Mn2CuAs2O8 [P-1, triclinic]
functional: r²SCAN
largest spin moment on one atom: 4.303 μB

Nb2WSi2(100) surface [P4/mbm, tetragonal], d_slab = 13.1 Å
functional: PBEsol
surface energy: 2.6 J/m2

Sc2AgGa2 [P4/mbm, tetragonal], neutral missing Sc atom, 30-atom simulation cell
functional: r²SCAN
density of states within about 0.4 eV of the Fermi level: 0.627 states/eV per atom

Hf2CrIn [P4/mmm], (110) surface, 4.6 Å film
functional: PBEsol+DMFT
largest lasting moment of a d shell in the paramagnet: 0.896 μB
largest instantaneous moment of a d shell: 2.213 μB
mass enhancement of the quasiparticles: 1.371